Simulation summary

r²SCAN predicts that Ni5InTe2 (space group I4/mmm) has an incompressibility of 33 GPa.
r2SCAN+rVV10 predicts that Rh3Te8 (space group R-3) has an incompressibility of 72 GPa.